| crystal | symmetry | case | functional | result |
|---|---|---|---|---|
| BiSb3 | R-3m | neutral Bi vacancy, Bi-rich | r2SCAN+rVV10 | formation enthalpy 1.28 eV |
| tetragonal TaNb4Sb4 | I4/m | - | r2SCAN | magnetic moment 0.00 μB per atom |
| monoclinic CuAlSi2O6 | C2/c | - | r2SCAN | mean atomic volume 10.0 Å³ per atom |
| tetragonal Ag2GaBSe4 | I-4 | - | DD-RSH-CAM | calculated DD-RSH-CAM band gap 2.35 eV |